Simulation summary

| compound | case | theory | remark | reactant adsorption energy (negative if bound) [eV] | ΔE_rxn (separated reactants → separated products) [eV] | pre-desorption reaction energy E_rxn (vs. separated reactants) [eV] | E_des of the gas-phase product [eV] |
|---|---|---|---|---|---|---|---|
| (101) surface of α-cristobalite SiO₂ with 4.9 Q³ silanols per nm² | reaction O-Mg(C5H5)* + H2 → O-MgH* + CpH (co-reactant's ligand exchange; following O-H* + MgCp2 → O-Mg(C5H5)* + CpH; the grafted Mg is bonded to one O and one OH of the surface), slab area 1.63 nm² per cell | HSE06-D3(BJ)//r²SCAN+rVV10 with a CCSD(T) cluster correction | not checked against measurements | -0.05 | 1.27 | 0.59 | 0.68 |